{"compound": "Ti4RuIrSi4", "space_group": "C2/m, No. 12", "method": "optB88-vdW", "calculated bandgap [eV]": 0.0}
{"compound": "NbRh5", "space_group": "Cmmm", "system": "+2.4% biaxial strain in the (001) plane, other dimensions held", "method": "HSE06 hybrid DFT", "calculated bandgap [eV]": 0.0}
{"compound": "Pb4ZnS3Se2", "space_group": "R3m, No. 160", "system": "using the Pb4CdS3Se2 cell parameters", "method": "HSE03+SOC", "calculated bandgap [eV]": 0.9}
{"compound": "PdTeO3", "space_group": "P2_1/m, No. 11", "system": "(001) in-plane biaxial strain of -1%", "method": "PBEsol+DMFT", "calculated bandgap [eV]": 1.0}
{"compound": "GeSi5C2", "space_group": "Pmm2, No. 25", "system": "+1.2% uniaxial deformation along [100]", "method": "mBEEF", "remark": "doubtful: so small a gap may close between the k-points", "calculated bandgap [eV]": 0.1}
{"compound": "TiTa2Ru5Al2", "space_group": "P4/mmm, No. 123", "method": "DFT-LDA", "calculated bandgap [eV]": 0.0}
{"compound": "ScAg2In4", "space_group": "P4/mmm, No. 123", "method": "HSE06 hybrid DFT", "calculated bandgap [eV]": 0.0}
{"compound": "NbMoPd", "space_group": "P4/nmm, No. 129", "method": "DFT-LDA", "calculated bandgap [eV]": 0.0}
{"compound": "Sr3Ca3Ga4As8", "space_group": "C2, No. 5", "method": "vdW-DF3-opt2", "calculated bandgap [eV]": 0.5}
{"compound": "Bi2WO6", "space_group": "Aea2, No. 41", "system": "-0.75% uniaxial deformation along [010]", "method": "r2SCAN+SOC", "calculated bandgap [eV]": 2.5}
{"compound": "Rb4ClBr3", "space_group": "Pm-3m", "method": "BEEF-vdW", "calculated bandgap [eV]": 4.3}
{"compound": "In2Al3As5", "space_group": "I-4m2", "system": "at 2 GPa", "method": "r2SCAN+SOC", "calculated bandgap [eV]": 1.5}